Ni<sub>3</sub>ISn<sub>2</sub>N in R3m
functional: LDA
electronic DOS in a window of about ±0.2 eV centered on the Fermi energy: 0.458 states/eV per atom

In<sub>4</sub>NAs<sub>3</sub> in R3m
functional: LDA
electronic DOS in a window of about ±0.2 eV centered on the Fermi energy: 0.117 states/eV per atom

Ca<sub>3</sub>TiCAs<sub>2</sub> in P-6m2, at 4 GPa
functional: GGA-PBE
remark: not the ground state
electronic DOS in a window of about ±0.2 eV centered on the Fermi energy: 0.549 states/eV per atom
spin polarisation in the vicinity of the Fermi level: 3.81 %
maximum site-projected spin moment: 0.513 μB

arsenic (As) in Pm-3m
functional: r²SCAN
remark: doubtful
electronic DOS in a window of about ±0.2 eV centered on the Fermi energy: 0.400 states/eV per atom

Pt<sub>3</sub>Pd<sub>3</sub>GeSi<sub>2</sub> in P-62m
functional: GGA-PBE
electronic DOS in a window of about ±0.2 eV centered on the Fermi energy: 0.195 states/eV per atom

A15 niobium-tin in Pm-3n
functional: PW91
electronic DOS in a window of about ±0.2 eV centered on the Fermi energy: 1.447 states/eV per atom

Co<sub>2</sub>NiSi<sub>6</sub> in I4/mmm
functional: LAK
electronic DOS in a window of about ±0.2 eV centered on the Fermi energy: 0.227 states/eV per atom

HfTiTa2Si4 in Pmm2
functional: GGA-PBE
electronic DOS in a window of about ±0.2 eV centered on the Fermi energy: 0.498 states/eV per atom

CuIn<sub>4</sub> in C2/m
functional: GGA-PBEsol
electronic DOS in a window of about ±0.2 eV centered on the Fermi energy: 0.441 states/eV per atom

NiAs-type nickel bismuthide, +1.6% biaxial strain in the (11-20) plane
functional: LDA
electronic DOS in a window of about ±0.2 eV centered on the Fermi energy: 0.658 states/eV per atom

LaGdCuO<sub>4</sub> in I4mm
functional: GGA-PBE
remark: doubtful
electronic DOS in a window of about ±0.2 eV centered on the Fermi energy: 0.118 states/eV per atom
spin polarisation in the vicinity of the Fermi level: 10.08 %

CuZnO<sub>2</sub> in P3m1
functional: GGA-PBE
electronic DOS in a window of about ±0.2 eV centered on the Fermi energy: 0.645 states/eV per atom
spin polarisation in the vicinity of the Fermi level: -35.05 %
maximum site-projected spin moment: 0.434 μB

GaAlSb<sub>2</sub> in Cm, +3.38% shear strain between [100] and [010]
functional: rSCAN
electronic DOS in a window of about ±0.2 eV centered on the Fermi energy: 0.368 states/eV per atom
average Fermi velocity: 9.587 10⁵ m/s

Hf<sub>2</sub>ZrCN<sub>2</sub> in I4/mmm, -2.4% biaxial strain in the (001) plane, other dimensions held
functional: WC
electronic DOS in a window of about ±0.2 eV centered on the Fermi energy: 0.231 states/eV per atom

SrCu<sub>4</sub>As<sub>2</sub> in R-3m, -2% biaxial strain in the (0001) plane
functional: MS2
electronic DOS in a window of about ±0.2 eV centered on the Fermi energy: 0.272 states/eV per atom

Pd<sub>3</sub>Ni<sub>3</sub>GeSi<sub>2</sub> in P-6, at 8 GPa
functional: LDA
electronic DOS in a window of about ±0.2 eV centered on the Fermi energy: 0.236 states/eV per atom